DFT results

[r2SCAN meta-GGA] an extra Ti atom in amorphous WSi2, relaxed from the largest voids, mean over sites (remark: a learned potential made the glass): Bader charge of Ti (at the easiest hop's saddle) = 1.24 e, Bader volume of Ti (at the easiest hop's saddle) = 10.3 Å³, magnetic moment of Ti (at the easiest hop's saddle) = 0.0 μB, distance from Ti to its nearest atom (at the easiest hop's saddle) = 2.44 Å
[transition-state theory on rev-vdW-DF2//r2SCAN+rVV10] Si(111):H (one H per top-layer Si), reaction Si-H* + MgCp2 → Si-Mg(C5H5)* + CpH (ligand exchange on a hydrogen-ended surface), simulation cell of area 1.15 nm² (remark: not checked against measurements): log10 of the rate constant of crossing the barrier in s⁻¹ (from the adsorbed state, 100 °C) = -5.0, log10 of the rate constant of crossing the barrier in s⁻¹ (from the adsorbed state, 200 °C) = -1.2, log10 of the rate constant of crossing the barrier in s⁻¹ (from the adsorbed state, 300 °C) = 1.3, log10 of the rate constant of crossing the barrier in s⁻¹ (from the adsorbed state, 400 °C) = 3.0
[ωB97M-V//ωB97X-D3(BJ)] gas-phase fragmentation of the NiI₂⁻ anion to NiI⁻ and atomic iodine (remark: not checked against measurements; a ground state's spin is unsure): dissociation energy at 0 K = 4.30 eV
[r2SCAN+rVV10] amorphous silicon oxycarbide with 9% C and no H (modelled as Si42C10O64), reaction Si-O + NH3 → Si-NH2 + H-O of one molecule with one Si-O bond, at one 1.67 Å bond picked for a low transition state, with the attacked Si bonded to 4 O, and the leaving O to 2 Si at an angle of 158° to the bond, before the molecule comes (remark: the glass is a bond-switching model): Bader charge of the attacked Si = 3.26 e, Bader charge of the leaving O = -1.63 e
[RPBE//rev-vdW-DF2] atomic Cl adsorbed on Mo(321) precovered with 23.4 B per nm², 1.11 nm² cell (remark: the same calculation in rev-vdW-DF2 missed its lab check on clean surfaces; the surface itself rearranges; the layer rearranges into a lower form than its reference): adsorption energy (negative if bound) = -2.67 eV, change in adsorption energy from the clean surface (positive if weaker) = 1.61 eV
[HSE06 on r2SCAN geometries] low-density amorphous InGaZnO₄ (5.53 g/cm³), O atom (bonded to 1 In and 2 Ga at 1.84 to 2.18 Å), defect-free quenched configuration #3 (remark: such values missed their lab check; a learned potential made the glass): quadrupole coupling C_Q of ¹⁷O = 5.88 MHz
[LAK + Boltzmann transport with a constant mean free path] Cr3Si-type V₃As, geometry optimized at the r²SCAN level (remark: the same calculation in r2SCAN missed its lab check): apparent carrier density from the size of the mean Hall coefficient at 295 K = 0.756 ×10²² cm⁻³, Hall mobility at 295 K per nm of mean free path = 3.26 cm²/(V s)
[r2SCAN meta-GGA] Ir (iridium) [Fm3̄m] (remark: not checked against measurements): bulk ballistic conductance per area at 300 K (along [011]) = 2.01 ×10¹⁵ S/m²
[r2SCAN+rVV10//rev-vdW-DF2] atomic Cl adlayer on Al/Sc-terminated Al₃Sc(111), A = 1.16 nm² (remark: not checked against measurements; the surface itself rearranges): mean formation energy per adsorbate (11.2 per nm², against Cl2(g)) = -2.29 eV
[rev-vdW-DF2] hydroxylated monoclinic ZrO₂(1̄11) (bridging OH density 4.5 nm⁻²), band of the Si-O stretch of O bonded to Si and two Zr (mixed with the skeletal bend at Si bonded to three C and O; one mode per cell) at the reacting site after the step O-H* + SiMe3(NMe2) → O-SiMe3* + HNMe2, simulation cell of 1.3 nm² (remark: such values missed their lab check in r2SCAN+rVV10; the product may have lower forms): harmonic wavenumber = 867 cm-1
[PBE0-D3(BJ)] gas-phase reaction SiH3(NC4H8) → SiH3 + NC4H8, NC4H8: pyrrolidino (remark: not checked against measurements): bond dissociation enthalpy at 298 K = 347.6 kJ/mol, reaction entropy at 298 K and 1 bar = 164 J/(mol K)
[a collision-limit estimate on ωB97M(2)//PBE0-D3(BJ)] gas-phase reaction Zr(OMe)4(OMe2) → Zr(OMe)4 + Me2O (remark: not checked against measurements): log10 of an upper bound on the high-pressure rate constant in s⁻¹ (200 °C) = 12.2, log10 of an upper bound on the high-pressure rate constant in s⁻¹ (300 °C) = 13.1
[r2SCAN meta-GGA] ferroelectric lithium tantalate, Naᵢ (remark: a lower state may be missing): unpaired electrons (charge 0) = 1
[harmonic transition-state theory on r2SCAN+rVV10//rev-vdW-DF2] the reaction CF3C(O)O* → CF3CO* + O* on Rh(211) (remark: the same calculation in rev-vdW-DF2 missed its lab check on barriers; the slab's lower magnetic state isn't used): log10 of the forward rate constant in s⁻¹ (200 °C) = 0.6, log10 of the forward rate constant in s⁻¹ (300 °C) = 2.6, log10 of the forward rate constant in s⁻¹ (400 °C) = 4.1, log10 of the backward rate constant in s⁻¹ (300 °C, per site at unit coverages) = 3.9
[r2SCAN+rVV10//rev-vdW-DF2] the reaction TiCl* + H* → Ti* + HCl* on Si-terminated C49-TiSi2(021) (axes a < c < b) (remark: this method puts whole depositions too far uphill): reaction energy (each species adsorbed separately) = 2.53 eV
[ωB97M(2)//PBE0-D3(BJ)] gas-phase reaction Lu(NMe2)3 → Lu(NMe2)2 + NMe2 (remark: not checked against measurements): bond dissociation enthalpy at 298 K = 330.5 kJ/mol